Calculated properties

| Compound | Symmetry | Method | Result |
|---|---|---|---|
| yttrium copper silicide Y3Cu4Si4 | Immm | r²SCAN | resistivity × MFP, worst axis 23.5 ×10⁻¹⁶ Ω m² |
| intermetallic La2Rh4Bi3 | Cmce | r²SCAN | resistivity × MFP, worst axis 32.0 ×10⁻¹⁶ Ω m² |
| thorium hafnium sulfide Th8HfS17 | C2/m | r²SCAN | resistivity × MFP, worst axis 806 ×10⁻¹⁶ Ω m²; spin polarisation of the current 10 % |
| intermetallic Nb2NiGa3 | P63/mmc | r²SCAN | resistivity × MFP, worst axis 35.1 ×10⁻¹⁶ Ω m² |